Relaxed structures from a DFT study of the reaction Al(CH3)2Cl* → Al(CH3)2* + Cl* on Al-terminated RuAl(100) precovered with 2.5 (EtCp) per nm²

They can include metastable forms and reference structures, such as a clean host or a free molecule. Learned potentials proposed many of the starting structures, and made any amorphous part.

A slab (Al72C28H36Ru54), relaxed in rev-vdW-DF2 with the first 72 atoms held:
190
Lattice="12.6974 0 0 0 12.6974 0 0 0 30" pbc="T T F"
Al 0 0 6
Al 4.233 0 6
Al 8.465 0 6
Al 2.116 2.116 6
Al 6.349 2.116 6
Al 10.581 2.116 6
Al 0 4.233 6
Al 4.233 4.233 6
Al 8.465 4.233 6
Al 2.116 6.349 6
Al 6.349 6.349 6
Al 10.581 6.349 6
Al 0 8.465 6
Al 4.233 8.465 6
Al 8.465 8.465 6
Al 2.116 10.581 6
Al 6.349 10.581 6
Al 10.581 10.581 6
Ru 2.116 0 7.496
Ru 6.349 0 7.496
Ru 10.581 0 7.496
Ru 0 2.116 7.496
Ru 4.233 2.116 7.496
Ru 8.465 2.116 7.496
Ru 2.116 4.233 7.496
Ru 6.349 4.233 7.496
Ru 10.581 4.233 7.496
Ru 0 6.349 7.496
Ru 4.233 6.349 7.496
Ru 8.465 6.349 7.496
Ru 2.116 8.465 7.496
Ru 6.349 8.465 7.496
Ru 10.581 8.465 7.496
Ru 0 10.581 7.496
Ru 4.233 10.581 7.496
Ru 8.465 10.581 7.496
Al 0 0 8.993
Al 4.233 0 8.993
Al 8.465 0 8.993
Al 2.116 2.116 8.993
Al 6.349 2.116 8.993
Al 10.581 2.116 8.993
Al 0 4.233 8.993
Al 4.233 4.233 8.993
Al 8.465 4.233 8.993
Al 2.116 6.349 8.993
Al 6.349 6.349 8.993
Al 10.581 6.349 8.993
Al 0 8.465 8.993
Al 4.233 8.465 8.993
Al 8.465 8.465 8.993
Al 2.116 10.581 8.993
Al 6.349 10.581 8.993
Al 10.581 10.581 8.993
Ru 2.116 0 10.489
Ru 6.349 0 10.489
Ru 10.581 0 10.489
Ru 0 2.116 10.489
Ru 4.233 2.116 10.489
Ru 8.465 2.116 10.489
Ru 2.116 4.233 10.489
Ru 6.349 4.233 10.489
Ru 10.581 4.233 10.489
Ru 0 6.349 10.489
Ru 4.233 6.349 10.489
Ru 8.465 6.349 10.489
Ru 2.116 8.465 10.489
Ru 6.349 8.465 10.489
Ru 10.581 8.465 10.489
Ru 0 10.581 10.489
Ru 4.233 10.581 10.489
Ru 8.465 10.581 10.489
Al 0.001 0 11.97
Al 4.219 0.002 11.976
Al 2.121 2.116 11.97
Al 6.346 2.131 11.954
Al 10.586 2.1 11.967
Al 0 4.243 11.971
Al 4.226 4.206 11.98
Al 8.454 4.234 11.957
Al 2.091 6.345 11.969
Al 6.367 6.353 11.963
Al 10.593 6.353 11.97
Al 12.694 8.448 11.968
Al 4.232 8.488 11.972
Al 8.457 8.469 11.967
Al 2.124 10.585 11.962
Al 6.354 10.561 11.97
Al 10.571 10.595 11.977
Al 8.483 12.692 11.958
Ru 4.227 6.35 13.405
Ru 6.344 12.686 13.444
Ru 8.492 2.113 13.505
Ru 12.682 2.111 13.506
Ru 6.33 4.245 13.536
Ru 10.586 4.207 13.491
Ru 2.097 4.26 13.52
Ru 8.449 6.342 13.522
Ru 2.117 8.439 13.504
Ru 10.593 8.483 13.519
Ru 4.245 10.565 13.54
Ru 8.482 10.59 13.541
Ru 12.678 10.564 13.481
Ru 10.568 0.012 13.583
Ru 4.239 2.131 13.558
Ru 0.029 6.368 13.587
Ru 6.311 8.466 13.552
Ru 2.154 12.696 13.561
Al 6.376 2.096 14.735
Al 10.584 6.327 14.736
Al 8.447 8.466 14.741
Al 2.106 10.547 14.737
Al 8.404 0.015 14.803
Al 2.108 2.147 14.758
Al 8.481 4.22 14.777
Al 12.663 4.228 14.847
Al 0.016 12.663 14.765
Al 4.326 0 14.911
Al 6.291 6.345 14.866
Al 0.021 8.513 14.899
Al 6.356 10.62 14.856
Al 10.613 10.599 14.94
Al 10.588 2.144 14.961
Al 4.191 4.298 14.96
Al 2.166 6.354 15.004
Al 4.196 8.397 14.969
C 3.075 6.374 16.84
C 4.034 5.133 16.873
C 4.029 7.61 16.93
C 10.757 2.352 17.139
H 10.596 8.281 17.148
H 0.3 2.617 17.245
H 6.448 2.861 17.226
C 5.354 5.693 17.232
H 6.63 8.773 17.227
C 11.276 9.124 17.225
H 5.01 10.262 17.231
H 2.587 10.397 17.167
C 10.889 10.499 17.2
C 5.554 11.205 17.208
C 4.948 12.513 17.221
C 12.007 3.068 17.293
C 5.346 7.069 17.319
H 10.669 1.283 17.36
H 9.523 6.504 17.368
C 12.677 9.045 17.371
H 9.877 10.847 17.421
C 6.942 11.373 17.364
H 3.899 0.004 17.47
C 7.215 0.07 17.493
C 5.989 0.762 17.47
H 4.752 2.496 17.532
C 9.728 3.3 17.509
H 6.224 5.09 17.511
H 0.55 8.129 17.546
H 7.676 10.574 17.455
C 12.087 11.255 17.489
H 8.668 3.064 17.613
H 3.693 4.343 17.565
C 11.726 4.396 17.627
H 3.667 8.413 17.591
C 0.468 10.387 17.587
H 8.188 0.508 17.73
H 2.393 6.349 17.713
H 12.134 12.334 17.655
C 5.775 2.204 17.816
C 10.305 4.538 17.776
H 12.47 5.173 17.812
H 7.413 7.307 17.812
C 6.477 7.887 17.864
C 1.87 10.771 17.936
H 1.951 11.87 17.918
C 9.569 5.772 18.203
H 8.518 5.497 18.397
C 6.006 2.494 19.307
H 11.199 6.779 19.26
C 6.231 8.326 19.315
H 2.28 9.138 19.333
C 2.324 10.237 19.302
C 10.163 6.454 19.438
H 5.306 8.913 19.406
H 5.806 3.553 19.533
H 3.357 10.548 19.521
H 7.041 2.265 19.599
H 9.581 7.347 19.713
H 7.061 8.95 19.681
H 5.338 1.877 19.926
H 6.14 7.449 19.974
H 1.668 10.622 20.096
H 10.168 5.766 20.295
